formula, symmetry, functional, result
Ba8 Fe3 N8, "C2/m, #12", r2SCAN, Ba 5d partial density of states at the Fermi level per eV per Ba atom 0.20; Fe 3d partial density of states at the Fermi level per eV per Fe atom 0.24; N 2p partial density of states at the Fermi level per eV per N atom 0.070
Mg3 Si2, "P4/mbm, #127", r2SCAN, Si 3p partial density of states at the Fermi level per eV per Si atom 0.30
In3 Mg3 Zr2, "Pmmm, #47", r2SCAN, Zr 4d partial density of states at the Fermi level per eV per Zr atom 0.94; In 5s partial density of states at the Fermi level per eV per In atom 0.010; In 5p partial density of states at the Fermi level per eV per In atom 0.17
Cu1 La1 Mg11, "C2/m, #12", r2SCAN, La 5d partial density of states at the Fermi level per eV per La atom 1.30; La 4f partial density of states at the Fermi level per eV per La atom 0.086; Cu 3d partial density of states at the Fermi level per eV per Cu atom 0.047
Au3 La2 Sn6, "Cmcm, #63", r2SCAN, La 5d partial density of states at the Fermi level per eV per La atom 0.57; La 4f partial density of states at the Fermi level per eV per La atom 0.12; Au 5d partial density of states at the Fermi level per eV per Au atom 0.12; Sn 5s partial density of states at the Fermi level per eV per Sn atom 0.047; Sn 5p partial density of states at the Fermi level per eV per Sn atom 0.33
Cr6 Pt1 Rh5, "Immm, #71", r2SCAN, Cr 3d partial density of states at the Fermi level per eV per Cr atom 0.92; Rh 4d partial density of states at the Fermi level per eV per Rh atom 0.71; Pt 5d partial density of states at the Fermi level per eV per Pt atom 0.36
Mg5 Sr2 Zn5, "Pmmm, #47", r2SCAN, Sr 4d partial density of states at the Fermi level per eV per Sr atom 0.92; Zn 3d partial density of states at the Fermi level per eV per Zn atom 0.005
Ru1 Ta5, "P4/mmm, #123", r2SCAN, Ta 5d partial density of states at the Fermi level per eV per Ta atom 0.66; Ru 4d partial density of states at the Fermi level per eV per Ru atom 0.33
Ir1 Ni1 Pt1 Ru1, "P4mm, #99", r2SCAN, Ni 3d partial density of states at the Fermi level per eV per Ni atom 1.28; Ru 4d partial density of states at the Fermi level per eV per Ru atom 0.93; Ir 5d partial density of states at the Fermi level per eV per Ir atom 0.65; Pt 5d partial density of states at the Fermi level per eV per Pt atom 0.55
LaScAl6, P-6m2, r2SCAN, La 5d partial density of states at the Fermi level per eV per La atom 0.49; La 4f partial density of states at the Fermi level per eV per La atom 0.097; Sc 3d partial density of states at the Fermi level per eV per Sc atom 0.75; Al 3p partial density of states at the Fermi level per eV per Al atom 0.23
Al1 Rh1 Yb1, "Pnma, #62", r2SCAN, Yb 5d partial density of states at the Fermi level per eV per Yb atom 0.37; Yb 4f partial density of states at the Fermi level per eV per Yb atom 1.19; Rh 4d partial density of states at the Fermi level per eV per Rh atom 0.42; Al 3p partial density of states at the Fermi level per eV per Al atom 0.44
La5 Ni6, "Cmmm, #65", r2SCAN, La 5d partial density of states at the Fermi level per eV per La atom 0.91; La 4f partial density of states at the Fermi level per eV per La atom 0.082; Ni 3d partial density of states at the Fermi level per eV per Ni atom 0.49
O6 Rb1 Te2, "Fd-3m, #227", r2SCAN, Te 5s partial density of states at the Fermi level per eV per Te atom 0.055; Te 5p partial density of states at the Fermi level per eV per Te atom 0.010; O 2p partial density of states at the Fermi level per eV per O atom 0.026
C1 N1 S2 Ti4, "P-3m1, #164", r2SCAN, Ti 3d partial density of states at the Fermi level per eV per Ti atom 0.75; C 2p partial density of states at the Fermi level per eV per C atom 0.048; N 2p partial density of states at the Fermi level per eV per N atom 0.042; S 3p partial density of states at the Fermi level per eV per S atom 0.071
Br4 Ga5 La10, "I4/mcm, #140", r2SCAN+rVV10, La 5d partial density of states at the Fermi level per eV per La atom 0.62; La 4f partial density of states at the Fermi level per eV per La atom 0.063; Ga 4s partial density of states at the Fermi level per eV per Ga atom 0.009; Ga 4p partial density of states at the Fermi level per eV per Ga atom 0.18; Br 4p partial density of states at the Fermi level per eV per Br atom 0.022
Cu10 Ge3, "P6_3, #173", r2SCAN, Cu 3d partial density of states at the Fermi level per eV per Cu atom 0.081; Ge 4s partial density of states at the Fermi level per eV per Ge atom 0.065; Ge 4p partial density of states at the Fermi level per eV per Ge atom 0.35
Ag1 Sb2 Se4, "C2/m, #12", r2SCAN+rVV10, Ag 4d partial density of states at the Fermi level per eV per Ag atom 0.15; Sb 5s partial density of states at the Fermi level per eV per Sb atom 0.19; Sb 5p partial density of states at the Fermi level per eV per Sb atom 0.054; Se 4p partial density of states at the Fermi level per eV per Se atom 0.43
Y4RhSe2S, P2/m, r2SCAN, Y 4d partial density of states at the Fermi level per eV per Y atom 0.94; Rh 4d partial density of states at the Fermi level per eV per Rh atom 0.29; Se 4p partial density of states at the Fermi level per eV per Se atom 0.084; S 3p partial density of states at the Fermi level per eV per S atom 0.066
Mg2RuIrSn4, Amm2, r2SCAN, Ru 4d partial density of states at the Fermi level per eV per Ru atom 0.67; Ir 5d partial density of states at the Fermi level per eV per Ir atom 0.27; Sn 5s partial density of states at the Fermi level per eV per Sn atom 0.036; Sn 5p partial density of states at the Fermi level per eV per Sn atom 0.29
Bi2 Cr3 O8, "P6_3mc, #186", r2SCAN+U, Bi 6s partial density of states at the Fermi level per eV per Bi atom 0.013; Bi 6p partial density of states at the Fermi level per eV per Bi atom 0.014; Cr 3d partial density of states at the Fermi level per eV per Cr atom 0.47; O 2p partial density of states at the Fermi level per eV per O atom 0.14
Ca1 Cu2 La1, "P6_3/mmc, #194", r2SCAN, Ca 3d partial density of states at the Fermi level per eV per Ca atom 0.57; La 5d partial density of states at the Fermi level per eV per La atom 1.74; La 4f partial density of states at the Fermi level per eV per La atom 0.13; Cu 3d partial density of states at the Fermi level per eV per Cu atom 0.12
Sc6Si2Bi, Immm, r2SCAN, Sc 3d partial density of states at the Fermi level per eV per Sc atom 0.85; Si 3p partial density of states at the Fermi level per eV per Si atom 0.11; Bi 6s partial density of states at the Fermi level per eV per Bi atom 0.007; Bi 6p partial density of states at the Fermi level per eV per Bi atom 0.079
La3 S2 Te2, "C2/m, #12", r2SCAN+rVV10, La 5d partial density of states at the Fermi level per eV per La atom 0.75; La 4f partial density of states at the Fermi level per eV per La atom 0.13; Te 5s partial density of states at the Fermi level per eV per Te atom 0.001; Te 5p partial density of states at the Fermi level per eV per Te atom 0.058; S 3p partial density of states at the Fermi level per eV per S atom 0.052
Mo1 Sn4 Zn1, "I4/mcm, #140", r2SCAN, Mo 4d partial density of states at the Fermi level per eV per Mo atom 1.67; Zn 3d partial density of states at the Fermi level per eV per Zn atom 0.020; Sn 5s partial density of states at the Fermi level per eV per Sn atom 0.047; Sn 5p partial density of states at the Fermi level per eV per Sn atom 0.38